compound  system  method  remark  result
an O vacancy with added F near the interface of amorphous HfO2 on amorphous InGa3Zn2O8  0.7 Å into the amorphous InGa3Zn2O8 from interface 2  HISS  one site in one model; a lower structure may be missing; not checked against measurements  binding energy (positive if bound) relative to a free F atom (Fermi level at the VBM of amorphous InGa3Zn2O8) 1.79 eV; binding energy (positive if bound) relative to a free F atom (Fermi level at mid-gap of amorphous InGa3Zn2O8) 3.69 eV; binding energy (positive if bound) relative to a free F atom (Fermi level at the CBM of amorphous InGa3Zn2O8) 5.60 eV
V_O–F complex near the a-SiO2/a-InGaZnO4 interface, model 2  z = 3.2 Å into amorphous InGaZnO4, with z = 0 at interface 1  HSE06 hybrid DFT  one site in one model; includes a wider rearrangement of the stack; not checked against measurements  binding energy (positive if bound) relative to a free F atom (charge +1 before and after) 6.71 eV; binding energy (positive if bound) relative to a free F atom (Fermi level at the CBM of amorphous InGaZnO4) 6.08 eV
As dangling bond (backed by one Al, one Ga and one In) with added F near the interface of Al2O3 on As-terminated In0.5Ga0.5As(001)  in In0.5Ga0.5As, 0.8 Å from the lower As-terminated In0.5Ga0.5As(001)/Al2O3 interface (no. 2)  r2SCAN meta-GGA  one site in one model; the carrier is trapped on other atoms nearby; the site was built around H, so may be tight; a lower structure may be missing; a nearby site is lower; a lower state of another sort isn't counted; not checked against measurements  binding energy (positive if bound) relative to a free F atom (charge 0 before and after) 3.75 eV
F-decorated O vacancy near the interface of amorphous Al2O3 on amorphous InGaZn4O7  z = 0.4 Å into amorphous Al2O3, with z = 0 at interface 2  HISS  one site in one model; not checked against measurements  binding energy (positive if bound) relative to a free F atom (charge +1 before and after) 6.84 eV
F-decorated O vacancy near the interface of amorphous HfO2 on amorphous InGaZn4O7  z = 1.8 Å into amorphous InGaZn4O7, with z = 0 at interface 1  HISS  one site in one model; a lower structure may be missing; not checked against measurements  binding energy (positive if bound) relative to a free F atom (Fermi level at the VBM of amorphous InGaZn4O7) 1.48 eV; binding energy (positive if bound) relative to a free F atom (Fermi level at mid-gap of amorphous InGaZn4O7) 3.18 eV; binding energy (positive if bound) relative to a free F atom (Fermi level at the CBM of amorphous InGaZn4O7) 4.87 eV
regular Si-Si bond with added F near the interface of SiO2 on Si(001)  z = 0.2 Å into amorphous SiO2, with z = 0 at interface 2  HSE06 hybrid DFT  one site in one model; the passivant doesn't stay bonded at the defect; not checked against measurements  binding energy (positive if bound) relative to a free F atom (charge 0 before and after) 3.28 eV; binding energy (positive if bound) relative to a free F atom (Fermi level at the CBM of Si) 3.93 eV
an O vacancy with added F near the interface of amorphous HfO2 on amorphous In3GaZn2O8  1.2 Å into the amorphous In3GaZn2O8 from interface 1  HISS  one site in one model; not checked against measurements  binding energy (positive if bound) relative to a free F atom (charge +1 before and after) 5.79 eV; binding energy (positive if bound) relative to a free F atom (Fermi level at the CBM of amorphous In3GaZn2O8) 4.79 eV
F-decorated O vacancy near the interface of amorphous Al2O3 on amorphous InGaZnO4  z = 1.6 Å into amorphous InGaZnO4, with z = 0 at interface 2  HSE06 hybrid DFT  one site in one model; includes a wider rearrangement of the stack; not checked against measurements  binding energy (positive if bound) relative to a free F atom (charge +1 before and after) 5.56 eV
F-decorated O vacancy near the interface of amorphous Al2O3 on amorphous In3GaZn2O8  z = 2.2 Å into amorphous Al2O3, with z = 0 at interface 1  r2SCAN meta-GGA  one site in one model; not checked against measurements  binding energy (positive if bound) relative to a free F atom (charge +1 before and after) 6.86 eV
F-decorated Si dangling-bond defect (two Si-Si back bonds, one Si-O back bond) close to the Si(001)-Al2O3 interface  interface 2 (lower Si(001) face in contact with Al2O3), 0.6 Å into the Si  HISS  one site in one model; the site was built around H, so may be tight; a lower structure may be missing; not checked against measurements  binding energy (positive if bound) relative to a free F atom (charge 0 before and after) 6.19 eV; binding energy (positive if bound) relative to a free F atom (Fermi level at the VBM of Si) 5.78 eV; binding energy (positive if bound) relative to a free F atom (Fermi level at mid-gap of Si) 6.19 eV; binding energy (positive if bound) relative to a free F atom (Fermi level at the CBM of Si) 5.56 eV
F-decorated O vacancy near the interface of amorphous HfO2 on amorphous In2O3  z = 6.5 Å into amorphous In2O3, with z = 0 at interface 1  r2SCAN meta-GGA  one site in one model; not checked against measurements  binding energy (positive if bound) relative to a free F atom (charge +1 before and after) 5.94 eV
Se vacancy with added F near the interface of amorphous HfO2 on monolayer WSe2  distance to interface 1 = 1.6 Å, in 1L-WSe2  HISS  one site in one model; includes a wider rearrangement of the stack; its depth differs with its charge; not checked against measurements  binding energy (positive if bound) relative to a free F atom (charge -1 before and after) 5.28 eV; binding energy (positive if bound) relative to a free F atom (charge -2 before and after) 5.85 eV; binding energy (positive if bound) relative to a free F atom (Fermi level at mid-gap of monolayer WSe2) 5.15 eV; binding energy (positive if bound) relative to a free F atom (Fermi level at the CBM of monolayer WSe2) 5.85 eV
SiO2 on Si0.75Ge0.25(110) pseudomorphic to Si  Si dangling bond (backed by three Si, a centre of the Pb family) with added F near the interface, located in Si0.75Ge0.25, interface 1 at a distance of 1.0 Å  HSE06 hybrid DFT  one site in one model; the site was built around H, so may be tight; a lower structure may be missing; not checked against measurements  binding energy (positive if bound) relative to a free F atom (charge 0 before and after) 5.61 eV; binding energy (positive if bound) relative to a free F atom (Fermi level at the VBM of Si0.75Ge0.25) 5.61 eV; binding energy (positive if bound) relative to a free F atom (Fermi level at mid-gap of Si0.75Ge0.25) 5.61 eV; binding energy (positive if bound) relative to a free F atom (Fermi level at the CBM of Si0.75Ge0.25) 5.36 eV
an O vacancy with added F near the interface of amorphous HfO2 on amorphous InGaZnO4  2.4 Å into the amorphous InGaZnO4 from interface 1  r2SCAN meta-GGA  one site in one model; includes a wider rearrangement of the stack; not checked against measurements  binding energy (positive if bound) relative to a free F atom (charge +1 before and after) 5.80 eV
an O vacancy with added F near the interface of amorphous Al2O3 on bixbyite In2O3(001)  0.1 Å into the amorphous Al2O3 from interface 1  HSE06 hybrid DFT  one site in one model; includes a wider rearrangement of the stack; not checked against measurements  binding energy (positive if bound) relative to a free F atom (charge +1 before and after) 5.49 eV
Ge dangling bond (backed by two Si and one Ge) with added F near the interface of SiO2 on relaxed Si0.25Ge0.75(001)  located in Si0.25Ge0.75, interface 1 at a distance of 1.4 Å  HSE06 hybrid DFT  one site in one model; the site was built around H, so may be tight; a lower structure may be missing; not checked against measurements  binding energy (positive if bound) relative to a free F atom (charge 0 before and after) 4.56 eV; binding energy (positive if bound) relative to a free F atom (Fermi level at the VBM of Si0.25Ge0.75) 4.56 eV; binding energy (positive if bound) relative to a free F atom (Fermi level at mid-gap of Si0.25Ge0.75) 4.56 eV; binding energy (positive if bound) relative to a free F atom (Fermi level at the CBM of Si0.25Ge0.75) 4.24 eV